First-principles data

rev-vdW-DF2 run on Se interstitial inside the layer of free-standing monolayer 2H-MoSe2 (remark: the same atoms are lower as another defect; its spin or shape changed in this method; such values missed their lab check) finished: (0/-) thermodynamic transition level above the valence band edge = 1.58 eV, (0/-) thermodynamic transition level below the conduction band edge = -0.08 eV, ε(0/-1) vs. vacuum = -3.96 eV
DD-r²SCAN run on beta-Ga2O3 in C2/m, Pt on Ga's site, on the Ga site with 6 O neighbours at a mean 2.00 Å, net spin 0 μB at charge +1 and 1 μB at charge 0 finished: (+/0) thermodynamic transition level above the valence band edge = 4.06 eV, (+/0) thermodynamic transition level below the conduction band edge = 1.48 eV
dielectric-dependent range-separated hybrid r²SCAN run on oxygen adatom on a single layer of SnO in vacuum, with no substrate (remark: one charge is never the lowest in HSE06 (negative U); such values missed their lab check) finished: (0/-) thermodynamic transition level above the valence band edge = 3.61 eV, (0/-) thermodynamic transition level below the conduction band edge = 2.01 eV, ε(0/-1) vs. vacuum = -3.44 eV, (-/2-) thermodynamic transition level above the valence band edge = 3.13 eV, (-/2-) thermodynamic transition level below the conduction band edge = 2.49 eV, ε(-1/-2) vs. vacuum = -3.92 eV
DFT-HSE06 run on m-HfO2, Mg_Hf defect (remark: the host's gap may be too narrow) finished: (0/2-) thermodynamic transition level above the valence band edge = 1.31 eV, (0/2-) thermodynamic transition level below the conduction band edge = 4.37 eV
DFT-r2SCAN run on wurtzite GaN in P63mc, Ru on Ga's site, net spin 1 μB at charge +2 and 0 μB at charge +1 (remark: this method missed its lab check) finished: (2+/+) thermodynamic transition level above the valence band edge = 0.18 eV, (2+/+) thermodynamic transition level below the conduction band edge = 2.18 eV
DFT-HSE06 run on 4H-SiC, Ta_Si defect, at a cubic (k) Si lattice site, total spin moment 1 μB in the 0 charge state and 2 μB in the -1 charge state finished: (0/-) thermodynamic transition level above the valence band edge = 3.12 eV, (0/-) thermodynamic transition level below the conduction band edge = 0.02 eV
r²SCAN+rVV10 on r²SCAN geometries run on Ru interstitial in a-Hf2Si2O5N2, mean over the most stable site of each cell (remark: not checked against measurements; a learned potential made the glass; an electronic state is unsure) finished: (+/0) thermodynamic transition level above the valence band edge = 1.74 eV, (0/-) thermodynamic transition level above the valence band edge = 2.35 eV
r²SCAN with HSE06 band edges run on alpha-Si3N4 in P31c, As on Si's site, on the 6c site with 4 N neighbours at a mean 1.74 Å (remark: the host's gap may be too narrow; this method missed its lab check) finished: (+/-) thermodynamic transition level above the valence band edge = 3.42 eV, (+/-) thermodynamic transition level below the conduction band edge = 2.72 eV
DFT-HSE06 run on ScAl7N8 in Cm, interstitial C, an ordered alloy (remark: a lower state may be missing; the host's gap may be too narrow; this method missed its lab check) finished: (+/0) thermodynamic transition level above the valence band edge = 2.81 eV, (+/0) thermodynamic transition level below the conduction band edge = 2.57 eV, (0/-) thermodynamic transition level above the valence band edge = 3.49 eV, (0/-) thermodynamic transition level below the conduction band edge = 1.89 eV, (-/2-) thermodynamic transition level above the valence band edge = 4.03 eV, (-/2-) thermodynamic transition level below the conduction band edge = 1.35 eV
r²SCAN with HSE06 band edges run on MgAl2O4 spinel in Fd-3m, #227, F_O defect (remark: a charge may not be stable; the host's gap may be too narrow; the carriers probably lie mostly on the host's atoms; this method missed its lab check) finished: (+/-) thermodynamic transition level above the valence band edge = 6.96 eV, (+/-) thermodynamic transition level below the conduction band edge = 0.22 eV
DFT-HSE06 run on orthorhombic Sb2Se3 in Pnma, B on Sb's site, on the 4c site with 6 Se neighbours at a mean 2.95 Å (remark: a charge may not be stable; a lower state may be missing) finished: (0/2-) thermodynamic transition level above the valence band edge = 1.31 eV, (0/2-) thermodynamic transition level below the conduction band edge = 0.15 eV
DD-r²SCAN run on c-BN, Cr_B defect, global-minimum configuration found for each charge state (remark: not checked against measurements) finished: (0/-) thermodynamic transition level above the valence band edge = 4.78 eV, linear pressure coefficient of ε(0/-1) − E_VBM = 9 meV/GPa, pressure coefficient of the (0/-1) transition level relative to the conduction band, as depth below the CBM = -6 meV/GPa
DD-PBE0 on r²SCAN geometries run on Bi interstitial in a-Al2O3, mean over the most stable site of each cell (remark: not checked against measurements; a learned potential made the glass) finished: (3+/+) thermodynamic transition level above the valence band edge = 3.71 eV, (+/0) thermodynamic transition level above the valence band edge = 4.96 eV, (0/-) thermodynamic transition level above the valence band edge = 4.96 eV
HSE06 + a hydrogenic model with r²SCAN's band mass run on inverse spinel Zn2SnO4 in P4122, #91, Br_O defect, 8d site, nearest neighbors 3 Zn + 1 Sn, mean bond length 2.04 Å (remark: the host's gap may be too narrow; this method missed its lab check) finished: (+/0) thermodynamic transition level above the valence band edge = 3.30 eV, (+/0) thermodynamic transition level below the conduction band edge = 0.03 eV
rev-vdW-DF2 run on Pt interstitial inside the layer of free-standing monolayer 2H-WSe2 (remark: the same atoms are lower as another defect; such values missed their lab check) finished: (+/0) thermodynamic transition level above the valence band edge = -0.05 eV, (+/0) thermodynamic transition level below the conduction band edge = 1.65 eV, ε(+1/0) vs. vacuum = -5.36 eV, (0/-) thermodynamic transition level above the valence band edge = 1.50 eV, (0/-) thermodynamic transition level below the conduction band edge = 0.10 eV, ε(0/-1) vs. vacuum = -3.81 eV
r²SCAN with HSE06 band edges run on cubic GaP, Co_Ga defect (remark: less sure for a partly filled d or f shell; this method missed its lab check) finished: (0/-) thermodynamic transition level above the valence band edge = 0.30 eV, (0/-) thermodynamic transition level below the conduction band edge = 1.96 eV, (-/2-) thermodynamic transition level above the valence band edge = 1.93 eV, (-/2-) thermodynamic transition level below the conduction band edge = 0.33 eV; vs measured: GaP (F-43m): defect level above the valence band = 0.41 eV (for Co, acceptor, Ga site), defect level below the conduction band = 0.33 eV (for Co, acceptor, one of two levels), defect level above the valence band = 2.02 eV (for Co, double acceptor (2-/-), substitutional on cation site), defect level below the conduction band = 0.33 eV (for Co, second acceptor, substitutional)
r²SCAN with HSE06 band edges + a hydrogenic model with r²SCAN's band mass run on wurtzite InN in P63mc, #186, Ta_In defect (remark: an unsure finite-size correction; spin-orbit coupling matters here, and is left out; less sure for a partly filled d or f shell; this method missed its lab check) finished: (2+/+) thermodynamic transition level above the valence band edge = 0.66 eV, (2+/+) thermodynamic transition level below the conduction band edge = 0.02 eV, (+/0) thermodynamic transition level above the valence band edge = 0.67 eV, (+/0) thermodynamic transition level below the conduction band edge = 0.01 eV
DD-RSH-CAM run on ordered Ge0.25Si0.75 in P-4m2, #115, W_i defect, alloy with an ordered atomic arrangement (remark: a lower state may be missing; spin-orbit coupling matters here, and is left out; less sure for a partly filled d or f shell; this method missed its lab check) finished: (+/0) thermodynamic transition level above the valence band edge = 0.31 eV, (+/0) thermodynamic transition level below the conduction band edge = 0.59 eV
DFT-HSE06 run on Mn on Hf's site in free-standing monolayer 1T-HfS2 (remark: the defect holds the carrier little better than the perfect sheet does; such values missed their lab check) finished: (2+/0) thermodynamic transition level above the valence band edge = -0.12 eV, (2+/0) thermodynamic transition level below the conduction band edge = 2.30 eV, ε(+2/0) vs. vacuum = -7.18 eV
DFT-r2SCAN run on N_O in low-density a-InGaZnO4 (5.53 g/cm³), original O-site coordination: 1 Ga + 3 In at 1.87, 2.11, 2.24 and 2.42 Å, respectively (remark: a learned potential made the glass; not checked against measurements, and a related check on crystals missed; one site in one model; includes a lasting rearrangement of the glass) finished: (+/-) thermodynamic transition level above the valence band edge = 0.84 eV
r²SCAN+rVV10 + SOC run on free-standing MoSi2N4 monolayer with In at the Si site (remark: an unsure charge correction; such values missed their lab check) finished: (-/2-) thermodynamic transition level above the valence band edge = 2.49 eV, (-/2-) thermodynamic transition level below the conduction band edge = -0.59 eV, ε(-1/-2) vs. vacuum = -2.98 eV
DFT-HSE06 run on Sn_S in free-standing monolayer 2H-MoS2 (remark: such values missed their lab check) finished: (2+/+) thermodynamic transition level above the valence band edge = -0.47 eV, (2+/+) thermodynamic transition level below the conduction band edge = 2.70 eV, ε(+2/+1) vs. vacuum = -6.85 eV, (+/0) thermodynamic transition level above the valence band edge = 0.38 eV, (+/0) thermodynamic transition level below the conduction band edge = 1.84 eV, ε(+1/0) vs. vacuum = -5.99 eV
DFT-HSE06 run on O-site N dopant in amorphous InGaZnO (In/Ga/Zn = 3/1/1), on a threefold-coordinated O site with Zn (1.91, 1.94 Å) and In (2.10 Å) neighbors in the pristine host (remark: a learned potential made the glass; not checked against measurements, and a related check on crystals missed; one site in one model; may include the glass's own relaxation; includes a lasting rearrangement of the glass) finished: (+/-) thermodynamic transition level above the valence band edge = 1.67 eV
DFT-r2SCAN run on amorphous indium gallium zinc oxide (In:Ga:Zn = 1:1:4 in atomic ratio) with interstitial oxygen, mean across sites (remark: a learned potential made the glass; not checked against measurements, and a related check on crystals missed) finished: (0/2-) thermodynamic transition level above the valence band edge = 0.37 eV
r²SCAN+rVV10 with HSE06 band edges run on ZnTe in F-43m, #216, I_Te defect (remark: spin-orbit coupling matters here, and is left out; this method missed its lab check) finished: (+/-) thermodynamic transition level above the valence band edge = 2.09 eV, (+/-) thermodynamic transition level below the conduction band edge = 0.23 eV
r²SCAN with HSE06 band edges run on ordered Hf0.5Zr0.5O2 in P21, #4, Mg_Hf defect, alloy with an ordered atomic arrangement (remark: the host's gap may be too narrow; the carriers probably lie mostly on the host's atoms) finished: (0/2-) thermodynamic transition level above the valence band edge = 1.27 eV, (0/2-) thermodynamic transition level below the conduction band edge = 4.44 eV
DD-r²SCAN run on A-La2O3, N_O-H_i, global-minimum configuration found for each charge state (remark: the pair may not be bound; not checked against measurements) finished: (0/2-) thermodynamic transition level above the valence band edge = 4.57 eV, linear pressure coefficient of ε(0/-2) − E_VBM = 6 meV/GPa, pressure coefficient of the (0/-2) transition level relative to the conduction band, as depth below the CBM = -3 meV/GPa
G0W0 from r²SCAN + r²SCAN relaxation energies run on Si2ON2 in Cmc21, #36, P_i defect (remark: a lower state may be missing; an unsure finite-size correction; the host's gap may be too narrow; not converged with the cell's size; not checked against measurements) finished: (3+/2+) thermodynamic transition level above the valence band edge = 1.16 eV, (2+/+) thermodynamic transition level above the valence band edge = 2.14 eV, (-/3-) thermodynamic transition level above the valence band edge = 6.33 eV
r²SCAN with HSE06 band edges + a polaron self-interaction correction run on zinc-blende ZnSe in F-43m, #216, Hf_Zn defect (remark: spin-orbit coupling matters here, and is left out; less sure for a partly filled d or f shell; the host's gap may be too narrow) finished: (2+/+) thermodynamic transition level above the valence band edge = 1.66 eV, (2+/+) thermodynamic transition level below the conduction band edge = 0.76 eV
HISS run on monoclinic ZrO2 in P21/c, #14, Rh_Zr defect, total spin moment of 1 μB in the -4 charge state and 0 μB in the -5 charge state, with a metastable structure in the -4 charge state (remark: one charge is never the lowest (negative U); it has rearranged away from the named sites; this method missed its lab check) finished: (4-/5-) thermodynamic transition level above the valence band edge = 5.33 eV, (4-/5-) thermodynamic transition level below the conduction band edge = 0.81 eV
DFT-HSE06 run on zinc-blende Si0.5Ge0.5 in F-43m, #216, N_Si defect, ordered compound, not a random alloy, M_tot(q = 0) = 1 μB, M_tot(q = -1) = 0 μB, q = -1 in a local, not global, energy minimum (remark: the same atoms are lower as another defect) finished: (0/-) thermodynamic transition level above the valence band edge = 0.87 eV, (0/-) thermodynamic transition level below the conduction band edge = 0.22 eV
DFT-HSE06 run on rutile SnO2 in P42/mnm, #136, Ga_Sn-H_i, global-minimum configuration found for each charge state (remark: not checked against measurements) finished: (+/0) thermodynamic transition level above the valence band edge = 0.27 eV, linear pressure coefficient of ε(+1/0) − E_VBM = -8 meV/GPa, pressure coefficient of the (+1/0) transition level relative to the conduction band, as depth below the CBM = 63 meV/GPa